First-principles data

The (100) surface plane of β-NaFeO2-type ZnGeN<sub>2</sub> (13.6 Å film) was studied in revPBE+D3(BJ), where its CBM depth below vacuum equals 4.3 eV.
A nanosheet of cadmium chloride CdCl<sub>2</sub> (space group R-3m) (3 layers) was studied in PBE+D3(BJ), where its CBM depth below vacuum equals 4.3 eV.
Within DFT-PBEsol, the (110) surface plane of thortveitite-type In<sub>2</sub>Ge<sub>2</sub>O<sub>7</sub> (space group C2/m) (10.5 Å film) is found to have a CBM depth below vacuum of 5.7 eV.
Within DFT-PBE, the (010) surface of HfSiO4 (space group Cmmm) (12.9 Å film) is found to have a CBM depth below vacuum of 5.5 eV.